Simulation summary

a free-standing (001) film of 6 cation layers cut from polar orthorhombic (Pca21) HfO2 (polar axis c, with 1 × (F⁻ added on the positive face and O replaced by F on the negative face) per 26 Å² cell) was studied in r²SCAN on r²SCAN+rVV10 geometries (remark: not checked against measurements; rough, as the bare film leaves this phase), where its ΔE per added surface charge pair vs. the bare slab (HF consumed, H2O released, ΔE < 0 is favorable) equals -1.360 eV.